DFT results

Cu2Pd2LaCa (space group P-3m1); DFT (r2SCAN); wavelength of the dip in reflectivity 610 nm; dip reflectance 46 %
TmTbGeCl2 (space group P3m1); r²SCAN+rVV10; energy separation between the two highest valence bands 0.00 eV
2-manganese tetraphosphide; DFT (r2SCAN); electron density-of-states effective mass 1.3 m_0; effective density of states for electrons at T = 300 K 3.7e+19 cm⁻³; CB1–CB2 separation 1.02 eV; mh 1.5 m_0; DOS effective mass m*_DOS (holes) 1.8 m_0; valence band effective density of states Nv at 300 K 6.2e+19 cm⁻³
NbZrYN3 (space group P21/m); hybrid DFT (HSE06); computed band gap 0.00 eV
Sr10N5BrCl4 (space group R-3m); DFT (r2SCAN); ratio of bulk modulus to shear modulus 1.62; longitudinal elastic wave velocity (vl) 4.80 km/s; shear-wave speed cs 2.79 km/s; mean sound velocity vm 3.10 km/s; Debye temperature θD 323 K; minimum lattice thermal conductivity 0.71 W/m·K
Zn3AuLa (space group Cmcm); DFT (r2SCAN); density of states at the Fermi level 0.79 per eV per atom
GaIr2 (space group P2/m); DFT (r2SCAN); optical absorption per unit volume of a small spherical particle in water between 400 and 700 nm 13 μm²/μm³; optical absorption per unit volume of a small spherical particle in water between 700 and 1350 nm 4.1 μm²/μm³
LaBaON (space group Pca21); r²SCAN shifted to the HSE06 gap; computed energy difference ΔE (absorption onset minus band gap) 0.65 eV; energy at which direct absorption first reaches 10 per micrometre 3.43 eV; optical absorption coefficient for vertical transitions at a wavelength of 589 nm 0.00 per μm; maximum theoretical PV efficiency for a 0.5-micrometer-thick absorber (direct absorption only) 7.0 %
CrGaF6 (space group R-3); r²SCAN+U; saturation magnetic polarisation Js 0.38 T
Zn2Ca3Si4 (space group C2/m); DFT (r2SCAN); number of 3d electrons per zinc atom in filled states 9.9; centroid of the occupied Zn 3d PDOS (EF = 0) -7.97 eV; number of 3p electrons per silicon atom in filled states 3.8; centroid of the occupied Si 3p PDOS (EF = 0) -3.06 eV
Cr4InMgSe8 (space group F-43m); DFT (r2SCAN); centroid of the occupied Se 4p PDOS (EF = 0) -3.87 eV
NaPmSe2O8 (space group I-4m2); DFT (r2SCAN); number of 5d electrons per promethium atom in filled states 1.1; band center ε_5d − E_VBM of occupied Pm states -3.06 eV; number of 4p electrons per selenium atom in filled states 1.4; band center ε_4p − E_VBM of occupied Se states -5.17 eV; number of 2p electrons per oxygen atom in filled states 4.9; band center ε_2p − E_VBM of occupied O states -1.97 eV
Mo3V6Nb (space group P21/m); DFT (r2SCAN); mean atomic volume 14.4 Å³/atom
LiKSeF6 (space group P312); DFT (r2SCAN); in-plane (ab) hole effective mass 16 m_0
UMg2Li3O6 (space group C2/m); r²SCAN+U; E_f -2.85 eV/atom
Th(SeO3)(SeO4) (space group P21/c); DFT (r2SCAN); Se–O nearest-neighbor distance 1.63 angstrom; Th–O nearest-neighbor distance 2.35 angstrom
Sc2Ni3IrGe4 (space group P-4m2), 193Ir Mössbauer spectrum; DFT (r2SCAN); δIS (Ir, rel. to Ir metal) -0.07 mm/s
Ga2FeHf (space group Pnma); DFT (r2SCAN); E_f -0.40 eV/atom
PdNi3Ti8 (space group P4/mmm); DFT (r2SCAN); Ti–Ni nearest-neighbor distance 2.60 angstrom; Ti–Pd nearest-neighbor distance 2.74 angstrom
YMnSi2 (space group P21/m); DFT (r2SCAN); total magnetic moment per atom 0.00 μ_B/atom
K3AsSe3 (space group P213); r²SCAN+rVV10; E_f -1.07 eV/atom
Mg31CuO32 (space group Pm-3m); r²SCAN shifted to the HSE06 gap; energy at which direct absorption first reaches 10 per micrometre 8.42 eV; optical absorption coefficient for vertical transitions at a wavelength of 589 nm 0.00 per μm; maximum theoretical PV efficiency for a 0.5-micrometer-thick absorber (direct absorption only) 0.1 %
RhW2 (space group I4/mmm); DFT (r2SCAN); W-5d N(EF) per eV per W atom 0.31; Rh-4d N(EF) per eV per Rh atom 0.24
LaPdIrO6 (space group P-31c); DFT (r2SCAN); ratio of bulk modulus to shear modulus 3.23; longitudinal elastic wave velocity (vl) 5.34 km/s; shear-wave speed cs 2.50 km/s; mean sound velocity vm 2.81 km/s; Debye temperature θD 351 K; minimum lattice thermal conductivity 1.0 W/m·K
MnCuBaS3 (space group Cmcm); DFT (r2SCAN); barium electric field gradient (Vzz) 6.94 ×10²¹ V/m²; EFG asymmetry (Ba) 0.05; absolute value of the nuclear quadrupole coupling constant of barium 39.6 MHz; highest Ba NQR frequency 19.8 MHz; copper electric field gradient (Vzz) -1.56 ×10²¹ V/m²; EFG asymmetry (Cu) 0.01
Ir3Sr4C5 (space group C2/m); DFT (r2SCAN); elastic modulus c46 2.6 GPa
AcMnCsBr6 (space group P-31c); r²SCAN+U+rVV10; band center ε_5f − E_VBM of occupied Ac states -1.21 eV; number of 4p electrons per bromine atom in filled states 5.5; band center ε_4p − E_VBM of occupied Br states -1.43 eV
SnCoHo (space group Pnma); DFT (r2SCAN); mean atomic volume 20.6 Å³/atom
Hf4C2O (space group C2/m); DFT (r2SCAN); DOS(EF) (with SOC) 0.35 per eV per atom; atomisation energy per atom including spin-orbit effects 7.43 eV/atom
Cr7Se8 (space group C2/m); DFT (r2SCAN); reflectance at 450 nm 20 %; reflectance at 550 nm 20 %; reflectance at 633 nm 28 %; reflectance at 650 nm 31 %
CoFeYP2 (space group I-4m2); DFT (r2SCAN); Y-4d N(EF) per eV per Y atom 0.39; Fe-3d N(EF) per eV per Fe atom 0.69; Co-3d N(EF) per eV per Co atom 0.66; P-3p N(EF) per eV per P atom 0.13
C10H12Cl6FeO8Ru2 (space group P21/c); r²SCAN+U+rVV10; H–O nearest-neighbor distance 0.98 angstrom; H–C nearest-neighbor distance 1.09 angstrom; C–O nearest-neighbor distance 1.13 angstrom; Ru–C nearest-neighbor distance 1.88 angstrom; Fe–O nearest-neighbor distance 2.04 angstrom; H–Cl nearest-neighbor distance 2.11 angstrom